Relaxed structures from a DFT study of these cases:
- a layer of atomic F on the stepped Ir(211) surface; 5.5 F atoms/nm²
- subsurface interstitial F under the stepped Ir(211) surface
- inward diffusion of F at the stepped Ir(211) surface
- outward diffusion of F at the stepped Ir(211) surface
- the transition state for diffusion of F into the stepped Ir(211) surface

They can include metastable forms, forms that only their symmetry keeps from distorting, and reference structures, such as a clean host or a free molecule. Many lattices were held, and may come from another functional. Learned potentials proposed many of the starting structures, and made any amorphous part.

A slab (4 F and 56 Ir atoms), relaxed in rev-vdW-DF2 with the first 16 atoms held:
60
Lattice="8.6346 0 0 -1.7269 8.4602 0 0 0 23.7" pbc="T T F"
Ir 4.317 1.762 5.5
Ir 6.044 3.878 5.5
Ir -0.864 5.993 5.5
Ir 0.864 8.108 5.5
Ir 6.908 1.41 6.288
Ir 0 3.525 6.288
Ir 1.727 5.64 6.288
Ir 3.454 7.755 6.288
Ir 0.864 1.058 7.076
Ir 2.59 3.173 7.076
Ir 4.317 5.288 7.076
Ir 6.044 7.403 7.076
Ir 3.454 0.705 7.865
Ir 5.181 2.82 7.865
Ir 6.908 4.935 7.865
Ir 0 7.05 7.865
Ir 6.064 0.336 8.624
Ir 7.791 2.451 8.624
Ir 0.884 4.566 8.624
Ir 2.611 6.681 8.624
Ir 1.739 2.106 9.432
Ir 3.465 4.221 9.432
Ir 5.192 6.336 9.432
Ir -1.715 8.451 9.432
Ir 4.326 1.756 10.208
Ir 6.053 3.871 10.208
Ir -0.855 5.986 10.208
Ir 0.872 8.101 10.208
Ir 6.913 1.406 10.967
Ir 0.005 3.521 10.967
Ir 1.732 5.636 10.967
Ir 3.459 7.752 10.967
Ir 0.861 1.06 11.788
Ir 2.587 3.176 11.788
Ir 4.314 5.291 11.788
Ir 6.041 7.405 11.788
Ir 3.456 0.704 12.543
Ir 5.182 2.819 12.543
Ir 6.909 4.933 12.543
Ir 0.002 7.049 12.544
Ir 6.074 0.328 13.37
Ir 7.801 2.443 13.37
Ir 0.893 4.558 13.37
Ir 2.62 6.674 13.37
Ir 1.76 2.088 14.18
Ir 3.486 4.204 14.18
Ir 5.214 6.318 14.179
Ir -1.694 8.433 14.179
Ir 4.325 1.756 14.849
Ir 6.052 3.871 14.849
Ir -0.855 5.985 14.849
Ir 0.871 8.101 14.849
Ir 6.871 1.44 15.625
Ir -0.037 3.555 15.624
Ir 1.69 5.67 15.625
Ir 3.417 7.785 15.624
F 7.2 1.17 17.481
F 0.301 3.279 17.478
F 2.012 5.408 17.483
F 3.755 7.509 17.478

A slab (4 F and 56 Ir atoms), relaxed in rev-vdW-DF2 with the first 16 atoms held:
60
Lattice="8.6346 0 0 -1.7269 8.4602 0 0 0 23.7" pbc="T T F"
Ir 4.317 1.762 5.5
Ir 6.044 3.878 5.5
Ir -0.864 5.993 5.5
Ir 0.864 8.108 5.5
Ir 6.908 1.41 6.288
Ir 0 3.525 6.288
Ir 1.727 5.64 6.288
Ir 3.454 7.755 6.288
Ir 0.864 1.058 7.076
Ir 2.59 3.173 7.076
Ir 4.317 5.288 7.076
Ir 6.044 7.403 7.076
Ir 3.454 0.705 7.865
Ir 5.181 2.82 7.865
Ir 6.908 4.935 7.865
Ir 0 7.05 7.865
Ir 6.064 0.337 8.621
Ir 7.791 2.452 8.627
Ir 0.883 4.567 8.621
Ir 2.61 6.682 8.627
Ir 1.738 2.105 9.43
Ir 3.466 4.221 9.43
Ir 5.192 6.335 9.43
Ir -1.714 8.451 9.43
Ir 4.326 1.756 10.209
Ir 6.056 3.868 10.21
Ir -0.855 5.986 10.209
Ir 0.875 8.098 10.21
Ir 6.911 1.405 10.975
Ir 0.006 3.523 10.975
Ir 1.73 5.635 10.975
Ir 3.46 7.753 10.975
Ir 0.86 1.06 11.783
Ir 2.586 3.176 11.774
Ir 4.314 5.29 11.783
Ir 6.04 7.407 11.774
Ir 3.456 0.701 12.541
Ir 5.186 2.821 12.54
Ir 6.91 4.931 12.541
Ir 0.006 7.051 12.54
Ir 6.08 0.324 13.364
Ir 7.803 2.442 13.42
Ir 0.899 4.554 13.364
Ir 2.622 6.672 13.42
Ir 1.765 2.085 14.169
Ir 3.491 4.2 14.169
Ir 5.219 6.316 14.169
Ir -1.69 8.43 14.169
Ir 4.32 1.762 14.828
Ir 6.027 3.893 14.847
Ir -0.861 5.992 14.828
Ir 0.846 8.123 14.847
Ir 6.86 1.397 15.634
Ir 0.004 3.574 15.634
Ir 1.68 5.627 15.634
Ir 3.458 7.805 15.633
F -0.344 2.043 17.057
F 3.11 6.272 17.056
F 5.933 0.444 17.305
F 0.752 4.674 17.305

A slab (4 F and 56 Ir atoms), relaxed in rev-vdW-DF2 with the first 16 atoms held:
60
Lattice="8.6346 0 0 -1.7269 8.4602 0 0 0 23.7" pbc="T T F"
Ir 4.317 1.762 5.5
Ir 6.044 3.878 5.5
Ir -0.864 5.993 5.5
Ir 0.864 8.108 5.5
Ir 6.908 1.41 6.288
Ir 0 3.525 6.288
Ir 1.727 5.64 6.288
Ir 3.454 7.755 6.288
Ir 0.864 1.058 7.076
Ir 2.59 3.173 7.076
Ir 4.317 5.288 7.076
Ir 6.044 7.403 7.076
Ir 3.454 0.705 7.865
Ir 5.181 2.82 7.865
Ir 6.908 4.935 7.865
Ir 0 7.05 7.865
Ir 6.065 0.333 8.623
Ir 7.795 2.451 8.623
Ir 0.884 4.567 8.626
Ir 2.61 6.681 8.626
Ir 1.738 2.104 9.431
Ir 3.467 4.22 9.427
Ir 5.194 6.336 9.431
Ir -1.713 8.449 9.435
Ir 4.325 1.756 10.205
Ir 6.052 3.872 10.205
Ir -0.855 5.983 10.207
Ir 0.875 8.101 10.207
Ir 6.912 1.407 10.965
Ir 0.001 3.511 10.977
Ir 1.727 5.64 10.969
Ir 3.467 7.757 10.977
Ir 0.859 1.054 11.8
Ir 2.588 3.177 11.778
Ir 4.312 5.289 11.778
Ir 6.046 7.408 11.8
Ir 3.451 0.71 12.544
Ir 5.182 2.819 12.538
Ir 6.902 4.936 12.544
Ir 0.004 7.047 12.546
Ir 6.05 0.319 13.343
Ir 7.805 2.468 13.343
Ir 0.908 4.555 13.372
Ir 2.626 6.66 13.372
Ir 1.746 2.092 14.167
Ir 3.494 4.197 14.169
Ir 5.207 6.331 14.167
Ir -1.647 8.395 14.204
Ir 0.91 8.104 14.85
Ir 4.331 1.758 14.853
Ir 6.051 3.865 14.853
Ir -0.85 5.947 14.85
Ir 6.809 1.49 15.586
Ir -0.041 3.542 15.626
Ir 1.698 5.663 15.628
Ir 3.428 7.792 15.625
F 8.27 0.294 16.409
F 0.226 3.172 17.484
F 2.02 5.398 17.49
F 3.845 7.601 17.483

A slab (4 F and 56 Ir atoms), relaxed in rev-vdW-DF2 with the first 16 atoms held:
60
Lattice="8.6346 0 0 -1.7269 8.4602 0 0 0 23.7" pbc="T T F"
Ir 4.317 1.762 5.5
Ir 6.044 3.878 5.5
Ir -0.864 5.993 5.5
Ir 0.864 8.108 5.5
Ir 6.908 1.41 6.288
Ir 0 3.525 6.288
Ir 1.727 5.64 6.288
Ir 3.454 7.755 6.288
Ir 0.864 1.058 7.076
Ir 2.59 3.173 7.076
Ir 4.317 5.288 7.076
Ir 6.044 7.403 7.076
Ir 3.454 0.705 7.865
Ir 5.181 2.82 7.865
Ir 6.908 4.935 7.865
Ir 0 7.05 7.865
Ir 6.066 0.336 8.627
Ir 7.793 2.449 8.626
Ir 0.882 4.566 8.629
Ir 2.611 6.683 8.618
Ir 1.739 2.105 9.428
Ir 3.467 4.218 9.427
Ir 5.193 6.338 9.432
Ir -1.716 8.449 9.437
Ir 4.326 1.754 10.205
Ir 6.051 3.872 10.204
Ir -0.857 5.984 10.209
Ir 0.874 8.103 10.207
Ir 6.915 1.409 10.987
Ir 0.002 3.514 10.982
Ir 1.731 5.645 10.96
Ir 3.462 7.752 10.969
Ir 0.866 1.051 11.799
Ir 2.587 3.177 11.776
Ir 4.307 5.291 11.777
Ir 6.038 7.41 11.801
Ir 3.459 0.707 12.541
Ir 5.176 2.82 12.539
Ir 6.897 4.939 12.545
Ir 0.009 7.045 12.54
Ir 7.798 2.455 13.32
Ir 6.068 0.338 13.395
Ir 0.905 4.55 13.375
Ir 2.627 6.665 13.376
Ir 1.751 2.092 14.178
Ir 3.482 4.199 14.172
Ir 5.202 6.332 14.166
Ir -1.643 8.395 14.181
Ir 6.026 3.883 14.834
Ir -0.849 5.955 14.841
Ir 4.319 1.758 14.856
Ir 0.909 8.098 14.85
Ir 6.797 1.517 15.643
Ir -0.046 3.562 15.587
Ir 1.686 5.651 15.632
Ir 3.416 7.785 15.641
F 8.282 0.169 16.304
F 7.751 2.652 17.267
F 1.989 5.306 17.496
F 3.821 7.569 17.499

A slab (4 F and 56 Ir atoms), relaxed in rev-vdW-DF2 with the first 16 atoms held:
60
Lattice="8.6346 0 0 -1.7269 8.4602 0 0 0 23.7" pbc="T T F"
Ir 4.317 1.762 5.5
Ir 6.044 3.878 5.5
Ir -0.864 5.993 5.5
Ir 0.864 8.108 5.5
Ir 6.908 1.41 6.288
Ir 0 3.525 6.288
Ir 1.727 5.64 6.288
Ir 3.454 7.755 6.288
Ir 0.864 1.058 7.076
Ir 2.59 3.173 7.076
Ir 4.317 5.288 7.076
Ir 6.044 7.403 7.076
Ir 3.454 0.705 7.865
Ir 5.181 2.82 7.865
Ir 6.908 4.935 7.865
Ir 0 7.05 7.865
Ir 6.059 0.335 8.62
Ir 7.794 2.453 8.628
Ir 0.883 4.567 8.626
Ir 2.607 6.685 8.617
Ir 1.74 2.104 9.439
Ir 3.461 4.219 9.424
Ir 5.174 6.335 9.419
Ir -1.722 8.448 9.422
Ir 4.322 1.76 10.209
Ir 6.05 3.877 10.206
Ir -0.859 5.988 10.212
Ir 0.872 8.107 10.207
Ir 6.91 1.411 10.967
Ir 0.011 3.508 10.982
Ir 1.735 5.635 10.961
Ir 3.464 7.763 10.983
Ir 0.87 1.057 11.815
Ir 2.583 3.163 11.819
Ir 4.323 5.278 11.76
Ir 6.044 7.411 11.769
Ir 6.904 4.936 12.543
Ir 0.006 7.058 12.534
Ir 3.424 0.723 12.561
Ir 5.153 2.807 12.58
Ir 7.813 2.463 13.307
Ir 6.035 0.342 13.359
Ir 0.918 4.563 13.355
Ir 2.633 6.678 13.352
Ir 3.507 4.245 14.139
Ir 5.221 6.336 14.166
Ir -1.685 8.435 14.172
Ir -0.859 5.956 14.845
Ir 4.297 1.787 14.887
Ir 6.062 3.882 14.859
Ir 0.854 8.09 14.861
Ir 6.964 1.43 15.548
Ir 0.012 3.535 15.53
Ir 1.68 5.68 15.588
Ir 3.442 7.788 15.605
Ir 1.026 1.261 16.074
F 3.021 1.997 16.583
F 0.459 2.785 17.464
F 1.963 5.38 17.459
F 3.723 7.8 17.507

A slab (4 F and 56 Ir atoms), relaxed in rev-vdW-DF2 with the first 16 atoms held:
60
Lattice="8.6346 0 0 -1.7269 8.4602 0 0 0 23.7" pbc="T T F"
Ir 4.317 1.762 5.5
Ir 6.044 3.878 5.5
Ir -0.864 5.993 5.5
Ir 0.864 8.108 5.5
Ir 6.908 1.41 6.288
Ir 0 3.525 6.288
Ir 1.727 5.64 6.288
Ir 3.454 7.755 6.288
Ir 0.864 1.058 7.076
Ir 2.59 3.173 7.076
Ir 4.317 5.288 7.076
Ir 6.044 7.403 7.076
Ir 3.454 0.705 7.865
Ir 5.181 2.82 7.865
Ir 6.908 4.935 7.865
Ir 0 7.05 7.865
Ir 6.058 0.331 8.614
Ir 7.789 2.454 8.621
Ir 0.881 4.572 8.622
Ir 2.61 6.685 8.618
Ir 1.738 2.108 9.429
Ir 3.466 4.23 9.423
Ir 5.181 6.344 9.442
Ir -1.721 8.446 9.421
Ir 4.326 1.757 10.204
Ir 6.049 3.877 10.21
Ir -0.861 5.985 10.209
Ir 0.871 8.101 10.203
Ir 6.913 1.409 10.964
Ir 0.003 3.507 10.983
Ir 1.729 5.635 10.966
Ir 3.459 7.759 10.984
Ir 0.853 1.034 11.746
Ir 2.608 3.193 11.74
Ir 4.315 5.291 11.79
Ir 6.053 7.411 11.793
Ir 3.471 0.684 12.536
Ir 6.905 4.936 12.55
Ir 5.145 2.814 12.559
Ir 0.003 7.074 12.555
Ir 7.762 2.437 13.304
Ir 0.902 4.615 13.321
Ir 6.034 0.315 13.351
Ir 2.614 6.69 13.393
F 1.776 2.112 13.877
Ir 3.505 4.253 14.19
Ir 5.221 6.334 14.193
Ir -1.718 8.428 14.231
Ir 4.388 1.802 14.949
Ir 6.057 3.879 14.877
Ir -0.857 5.945 14.873
Ir 0.858 7.982 14.94
Ir -0.01 3.474 15.516
Ir 6.909 1.473 15.554
Ir 1.708 5.591 15.624
Ir 3.46 7.787 15.645
Ir 1.976 1.795 15.864
F 1.868 5.317 17.519
F 3.71 7.728 17.546
F 2.07 1.648 17.744

A slab (4 F and 56 Ir atoms), relaxed in rev-vdW-DF2 with the first 16 atoms held:
60
Lattice="8.6346 0 0 -1.7269 8.4602 0 0 0 23.7" pbc="T T F"
Ir 4.317 1.762 5.5
Ir 6.044 3.878 5.5
Ir -0.864 5.993 5.5
Ir 0.864 8.108 5.5
Ir 6.908 1.41 6.288
Ir 0 3.525 6.288
Ir 1.727 5.64 6.288
Ir 3.454 7.755 6.288
Ir 0.864 1.058 7.076
Ir 2.59 3.173 7.076
Ir 4.317 5.288 7.076
Ir 6.044 7.403 7.076
Ir 3.454 0.705 7.865
Ir 5.181 2.82 7.865
Ir 6.908 4.935 7.865
Ir 0 7.05 7.865
Ir 6.066 0.347 8.62
Ir 7.789 2.456 8.62
Ir 0.88 4.568 8.628
Ir 2.61 6.678 8.624
Ir 1.745 2.11 9.428
Ir 3.472 4.218 9.437
Ir 5.202 6.334 9.421
Ir -1.714 8.455 9.425
Ir 4.329 1.747 10.239
Ir 6.038 3.872 10.219
Ir -0.849 5.984 10.201
Ir 0.874 8.102 10.206
Ir 3.452 7.716 10.894
Ir 6.932 1.429 10.959
Ir -0.009 3.528 10.968
Ir 1.736 5.627 10.97
Ir 6.09 7.39 11.744
Ir 0.856 1.057 11.771
Ir 2.58 3.19 11.786
Ir 4.3 5.334 11.807
Ir 0.032 7.011 12.526
Ir 3.389 0.739 12.567
Ir 5.161 2.829 12.576
Ir 6.877 4.941 12.562
F 5.677 0.018 12.998
Ir 7.763 2.473 13.312
Ir 0.87 4.52 13.413
Ir 2.558 6.591 13.486
Ir -1.555 8.411 14.093
Ir 1.732 2.09 14.191
Ir 3.472 4.216 14.191
Ir 5.197 6.339 14.235
Ir 6.59 0.573 14.729
Ir 5.986 3.919 14.857
Ir -0.859 5.976 14.853
Ir 0.891 8.095 14.882
Ir 4.283 1.829 14.966
Ir -0.115 3.508 15.65
Ir 1.64 5.545 15.683
Ir 3.177 7.656 15.914
Ir 6.488 2.136 16.56
F 5.615 0.301 17.53
F -0.325 2.567 17.569
F 1.779 5.443 17.614

A slab (4 F and 56 Ir atoms), relaxed in rev-vdW-DF2 with the first 16 atoms held:
60
Lattice="8.6346 0 0 -1.7269 8.4602 0 0 0 23.7" pbc="T T F"
Ir 4.317 1.762 5.5
Ir 6.044 3.878 5.5
Ir -0.864 5.993 5.5
Ir 0.864 8.108 5.5
Ir 6.908 1.41 6.288
Ir 0 3.525 6.288
Ir 1.727 5.64 6.288
Ir 3.454 7.755 6.288
Ir 0.864 1.058 7.076
Ir 2.59 3.173 7.076
Ir 4.317 5.288 7.076
Ir 6.044 7.403 7.076
Ir 3.454 0.705 7.865
Ir 5.181 2.82 7.865
Ir 6.908 4.935 7.865
Ir 0 7.05 7.865
Ir 6.068 0.334 8.649
Ir 7.793 2.456 8.625
Ir 0.887 4.574 8.632
Ir 2.616 6.688 8.627
Ir 0.032 0.006 9.381
Ir 1.741 2.105 9.416
Ir 3.459 4.232 9.412
Ir 5.189 6.328 9.428
Ir 4.312 1.764 10.215
Ir 6.047 3.889 10.212
Ir -0.847 5.979 10.2
Ir 0.849 8.096 10.222
Ir 6.883 1.454 10.96
Ir 0.019 3.507 10.972
Ir 1.744 5.645 10.98
Ir 3.45 7.774 10.982
F 6.253 7.722 11.682
Ir 0.914 1.096 11.777
Ir 2.586 3.189 11.788
Ir 4.308 5.293 11.766
Ir 6.963 4.859 12.537
Ir 3.434 0.723 12.558
Ir 5.165 2.858 12.557
Ir 0.067 7.024 12.583
Ir 7.823 2.417 13.345
Ir 5.92 0.432 13.387
Ir 0.89 4.573 13.391
Ir 2.659 6.688 13.394
Ir 5.577 6.823 13.418
Ir 1.753 2.131 14.193
Ir 3.469 4.241 14.275
Ir 0.141 0.115 14.615
Ir 4.274 1.799 14.888
Ir 6.033 3.764 14.909
Ir -0.936 6 14.868
Ir 0.9 8.14 14.894
Ir 6.878 1.415 15.61
Ir -0.059 3.555 15.63
Ir 4.99 5.985 15.554
Ir 1.673 5.686 15.651
Ir 3.349 7.888 15.812
F 0.032 3.31 17.536
F 1.75 5.549 17.56
F 3.334 8.017 17.738

A slab (4 F and 56 Ir atoms), relaxed in rev-vdW-DF2 with the first 16 atoms held:
60
Lattice="8.6346 0 0 -1.7269 8.4602 0 0 0 23.7" pbc="T T F"
Ir 4.317 1.762 5.5
Ir 6.044 3.878 5.5
Ir -0.864 5.993 5.5
Ir 0.864 8.108 5.5
Ir 6.908 1.41 6.288
Ir 0 3.525 6.288
Ir 1.727 5.64 6.288
Ir 3.454 7.755 6.288
Ir 0.864 1.058 7.076
Ir 2.59 3.173 7.076
Ir 4.317 5.288 7.076
Ir 6.044 7.403 7.076
Ir 3.454 0.705 7.865
Ir 5.181 2.82 7.865
Ir 6.908 4.935 7.865
Ir 0 7.05 7.865
Ir 6.057 0.329 8.617
Ir 7.796 2.459 8.617
Ir 0.89 4.579 8.627
Ir 2.599 6.672 8.627
Ir 1.748 2.114 9.412
Ir 3.463 4.223 9.438
Ir 5.186 6.324 9.412
Ir -1.704 8.441 9.429
Ir 4.326 1.754 10.206
Ir 6.054 3.871 10.206
Ir -0.854 5.978 10.232
Ir 0.88 8.102 10.232
Ir 6.908 1.409 10.935
Ir 0.016 3.541 10.962
Ir 1.707 5.656 11.01
Ir 3.441 7.736 10.963
Ir 0.869 1.085 11.727
Ir 6.019 7.391 11.726
Ir 2.594 3.163 11.781
Ir 4.327 5.285 11.781
Ir 3.469 0.69 12.558
Ir 5.189 2.812 12.557
Ir 6.926 4.923 12.558
F -0.252 7.257 13.191
Ir 6.047 0.298 13.303
Ir 7.826 2.476 13.303
Ir 0.918 4.562 13.391
Ir 2.62 6.649 13.391
Ir 8.574 0.049 13.969
Ir 1.789 2.055 14.157
Ir 3.504 4.189 14.172
Ir 5.253 6.296 14.154
Ir 4.381 1.76 14.884
Ir 6.059 3.815 14.884
Ir -0.865 5.692 15.07
Ir 1.158 8.169 15.071
Ir 6.995 1.339 15.535
Ir 1.769 5.606 15.644
Ir 0.026 3.39 15.655
Ir 3.591 7.756 15.655
Ir -1.019 7.883 16.187
F 0.489 2.926 17.472
F 4.146 7.389 17.468
F 1.877 5.515 17.557

A slab (4 F and 56 Ir atoms), relaxed in rev-vdW-DF2 with the first 16 atoms held:
60
Lattice="8.6346 0 0 -1.7269 8.4602 0 0 0 23.7" pbc="T T F"
Ir 4.317 1.762 5.5
Ir 6.044 3.878 5.5
Ir -0.864 5.993 5.5
Ir 0.864 8.108 5.5
Ir 6.908 1.41 6.288
Ir 0 3.525 6.288
Ir 1.727 5.64 6.288
Ir 3.454 7.755 6.288
Ir 0.864 1.058 7.076
Ir 2.59 3.173 7.076
Ir 4.317 5.288 7.076
Ir 6.044 7.403 7.076
Ir 3.454 0.705 7.865
Ir 5.181 2.82 7.865
Ir 6.908 4.935 7.865
Ir 0 7.05 7.865
Ir 6.053 0.337 8.644
Ir 7.765 2.42 8.568
Ir 0.91 4.598 8.563
Ir 2.608 6.692 8.645
Ir 1.787 2.065 9.404
Ir 5.181 6.344 9.434
Ir -1.721 8.456 9.448
Ir 3.46 4.229 9.453
Ir 4.329 1.771 10.233
Ir 6.049 3.896 10.234
Ir -0.879 5.985 10.233
Ir 0.866 8.089 10.231
Ir 0.078 3.463 10.677
Ir 6.912 1.436 11.027
Ir 1.703 5.626 11.003
Ir 3.446 7.772 11.011
Ir 0.853 1.066 11.823
Ir 2.568 3.192 11.827
Ir 4.236 5.317 11.797
Ir 6.018 7.472 11.786
Ir 3.438 0.715 12.584
Ir 5.186 2.846 12.597
F -0.37 3.872 12.575
Ir 6.648 5.147 12.602
Ir -0.001 7.019 12.601
Ir 6.025 0.313 13.379
Ir 2.643 6.724 13.476
Ir 7.768 2.18 13.637
Ir 1.147 4.658 13.706
Ir 1.766 2.076 14.234
Ir 3.579 4.218 14.303
Ir 5.168 6.379 14.292
Ir -1.65 8.359 14.3
Ir 4.308 1.789 14.897
Ir 6.131 3.826 14.907
Ir -0.819 5.916 14.91
Ir 0.875 8.099 14.914
Ir 3.4 7.824 15.712
Ir 6.825 1.313 15.756
Ir 0.002 3.474 15.757
Ir 1.851 5.752 15.849
F 5.994 0.248 17.429
F 0.335 3.177 17.622
F 1.856 5.675 17.761

A slab (4 F and 56 Ir atoms), relaxed in rev-vdW-DF2 with the first 16 atoms held:
60
Lattice="8.6346 0 0 -1.7269 8.4602 0 0 0 23.7" pbc="T T F"
Ir 4.317 1.762 5.5
Ir 6.044 3.878 5.5
Ir -0.864 5.993 5.5
Ir 0.864 8.108 5.5
Ir 6.908 1.41 6.288
Ir 0 3.525 6.288
Ir 1.727 5.64 6.288
Ir 3.454 7.755 6.288
Ir 0.864 1.058 7.076
Ir 2.59 3.173 7.076
Ir 4.317 5.288 7.076
Ir 6.044 7.403 7.076
Ir 3.454 0.705 7.865
Ir 5.181 2.82 7.865
Ir 6.908 4.935 7.865
Ir 0 7.05 7.865
Ir 6.067 0.335 8.616
Ir 7.788 2.459 8.629
Ir 0.885 4.563 8.627
Ir 2.616 6.665 8.64
Ir 1.748 2.118 9.416
Ir 5.194 6.328 9.438
Ir -1.717 8.452 9.426
Ir 3.473 4.224 9.461
Ir 4.324 1.777 10.21
Ir 6.023 3.888 10.223
Ir -0.87 5.969 10.209
Ir 0.87 8.1 10.205
Ir 3.462 7.782 10.94
Ir 6.904 1.406 10.973
Ir 0.001 3.51 10.97
Ir 1.715 5.623 10.957
Ir 0.859 1.045 11.785
Ir 2.598 3.165 11.782
Ir 6.069 7.4 11.766
F 4.183 5.576 12.232
Ir 3.46 0.702 12.535
Ir 5.172 2.83 12.539
Ir 6.919 4.918 12.547
Ir -0.006 7.032 12.543
Ir 6.068 0.299 13.28
Ir 7.814 2.454 13.334
Ir 2.567 6.647 13.341
Ir 0.917 4.533 13.382
Ir 1.755 2.049 14.178
Ir 5.211 6.285 14.211
Ir -1.665 8.421 14.209
Ir 3.444 4.125 14.333
Ir 6.035 3.811 14.836
Ir 0.939 8.059 14.831
Ir 4.32 1.742 14.854
Ir -0.853 5.954 14.903
Ir 6.864 1.375 15.572
Ir -0.059 3.505 15.626
Ir 1.721 5.653 15.649
Ir 3.456 7.774 15.585
Ir 5.91 7.459 16.335
F 0.218 3.113 17.486
F 2.002 5.506 17.541
F 6.266 7.351 18.194

A slab (4 F and 56 Ir atoms), relaxed in rev-vdW-DF2 with the first 16 atoms held:
60
Lattice="8.6346 0 0 -1.7269 8.4602 0 0 0 23.7" pbc="T T F"
Ir 4.317 1.762 5.5
Ir 6.044 3.878 5.5
Ir -0.864 5.993 5.5
Ir 0.864 8.108 5.5
Ir 6.908 1.41 6.288
Ir 0 3.525 6.288
Ir 1.727 5.64 6.288
Ir 3.454 7.755 6.288
Ir 0.864 1.058 7.076
Ir 2.59 3.173 7.076
Ir 4.317 5.288 7.076
Ir 6.044 7.403 7.076
Ir 3.454 0.705 7.865
Ir 5.181 2.82 7.865
Ir 6.908 4.935 7.865
Ir 0 7.05 7.865
Ir 6.064 0.332 8.619
Ir 7.79 2.458 8.622
Ir 0.887 4.567 8.626
Ir 2.618 6.668 8.645
Ir 1.752 2.122 9.411
Ir 5.191 6.329 9.44
Ir -1.716 8.453 9.426
Ir 3.476 4.228 9.464
Ir 4.323 1.777 10.213
Ir 6.025 3.889 10.224
Ir -0.872 5.971 10.212
Ir 0.871 8.099 10.205
Ir 3.461 7.778 10.949
Ir 6.904 1.416 10.954
Ir 0.003 3.51 10.968
Ir 1.725 5.624 10.961
Ir 0.858 1.046 11.784
Ir 2.6 3.167 11.778
Ir 6.066 7.416 11.76
F 4.261 5.577 12.286
Ir 3.456 0.696 12.541
Ir 5.174 2.818 12.536
Ir 6.926 4.911 12.546
Ir -0.002 7.025 12.541
Ir 6.047 0.284 13.316
Ir 7.798 2.451 13.326
Ir 0.913 4.539 13.369
Ir 2.543 6.677 13.389
Ir 1.747 2.064 14.177
Ir 5.172 6.284 14.181
Ir -1.661 8.442 14.167
Ir 3.433 4.116 14.339
Ir 4.317 1.744 14.846
Ir 6.023 3.82 14.835
Ir 0.891 8.069 14.838
Ir -0.882 5.951 14.91
Ir 6.885 1.364 15.563
Ir -0.074 3.503 15.614
Ir 1.68 5.626 15.648
Ir 3.436 7.751 15.66
Ir 5.968 7.438 16.262
F 0.112 3.113 17.492
F 1.886 5.419 17.538
F 3.185 7.946 17.59

A slab (4 F and 56 Ir atoms), relaxed in rev-vdW-DF2 with the first 16 atoms held:
60
Lattice="8.6346 0 0 -1.7269 8.4602 0 0 0 23.7" pbc="T T F"
Ir 4.317 1.762 5.5
Ir 6.044 3.878 5.5
Ir -0.864 5.993 5.5
Ir 0.864 8.108 5.5
Ir 6.908 1.41 6.288
Ir 0 3.525 6.288
Ir 1.727 5.64 6.288
Ir 3.454 7.755 6.288
Ir 0.864 1.058 7.076
Ir 2.59 3.173 7.076
Ir 4.317 5.288 7.076
Ir 6.044 7.403 7.076
Ir 3.454 0.705 7.865
Ir 5.181 2.82 7.865
Ir 6.908 4.935 7.865
Ir 0 7.05 7.865
Ir 7.786 2.446 8.628
Ir 0.88 4.561 8.627
Ir 2.604 6.68 8.623
Ir 6.061 0.329 8.653
Ir 1.721 2.106 9.424
Ir 3.459 4.213 9.416
Ir 5.174 6.299 9.359
Ir -1.703 8.459 9.421
Ir 4.313 1.77 10.218
Ir 6.049 3.9 10.228
Ir -0.842 5.979 10.188
Ir 0.862 8.104 10.211
Ir 6.897 1.426 10.97
Ir -0.011 3.506 10.995
Ir 1.741 5.61 10.963
Ir 3.39 7.777 10.981
F 5.674 7.166 11.521
Ir 0.827 1.039 11.796
Ir 2.566 3.16 11.794
Ir 4.263 5.207 11.78
Ir 0.141 7.018 12.531
Ir 3.421 0.723 12.572
Ir 5.171 2.832 12.568
Ir 6.929 4.939 12.582
Ir 6.49 7.732 13.31
Ir 5.967 0.427 13.392
Ir 7.796 2.485 13.35
Ir 0.896 4.567 13.396
Ir 2.672 6.668 13.404
Ir 3.443 4.186 14.219
Ir 1.672 2.058 14.258
Ir 5.042 6.201 14.73
Ir 4.269 1.795 14.89
Ir 6.007 3.855 14.901
Ir -0.889 5.998 14.904
Ir 0.972 8.135 14.914
Ir 0.278 0.109 15.462
Ir 6.849 1.472 15.615
Ir -0.071 3.555 15.646
Ir 1.682 5.658 15.652
Ir 3.434 7.824 15.721
F -0.036 3.389 17.565
F 1.821 5.543 17.557
F 3.51 7.934 17.642

A slab (4 F and 56 Ir atoms), relaxed in rev-vdW-DF2 with the first 16 atoms held:
60
Lattice="8.6346 0 0 -1.7269 8.4602 0 0 0 23.7" pbc="T T F"
Ir 4.317 1.762 5.5
Ir 6.044 3.878 5.5
Ir -0.864 5.993 5.5
Ir 0.864 8.108 5.5
Ir 6.908 1.41 6.288
Ir 0 3.525 6.288
Ir 1.727 5.64 6.288
Ir 3.454 7.755 6.288
Ir 0.864 1.058 7.076
Ir 2.59 3.173 7.076
Ir 4.317 5.288 7.076
Ir 6.044 7.403 7.076
Ir 3.454 0.705 7.865
Ir 5.181 2.82 7.865
Ir 6.908 4.935 7.865
Ir 0 7.05 7.865
Ir 6.06 0.339 8.624
Ir 7.789 2.456 8.624
Ir 0.886 4.569 8.613
Ir 2.608 6.679 8.613
Ir 1.741 2.112 9.427
Ir 3.459 4.227 9.436
Ir 5.186 6.333 9.427
Ir -1.717 8.453 9.429
Ir 4.322 1.76 10.215
Ir 6.049 3.874 10.214
Ir -0.856 5.985 10.202
Ir 0.872 8.103 10.204
Ir 6.915 1.405 10.971
Ir 0.001 3.525 10.966
Ir 1.732 5.636 10.972
Ir 3.454 7.757 10.966
Ir 0.887 1.102 11.73
Ir 6.002 7.37 11.731
Ir 2.59 3.173 11.793
Ir 4.316 5.286 11.79
Ir 0.069 6.993 12.524
Ir 3.419 0.698 12.567
Ir 5.188 2.817 12.551
Ir 6.91 4.972 12.566
Ir 6.006 0.315 13.328
Ir 7.805 2.513 13.331
Ir 0.896 4.567 13.397
Ir 2.613 6.668 13.393
F -1.641 8.378 13.564
Ir 1.756 2.106 14.25
Ir 3.492 4.194 14.205
Ir 5.188 6.31 14.241
Ir 4.345 1.771 14.872
Ir 6.044 3.856 14.871
Ir -0.868 5.881 14.947
Ir 0.987 8.138 14.948
Ir 6.95 1.378 15.494
Ir -0.015 3.491 15.631
Ir 3.498 7.773 15.628
Ir -1.448 8.255 15.629
Ir 1.733 5.638 15.655
F 0.011 3.262 17.544
F 3.731 7.808 17.539
F 1.863 5.526 17.558
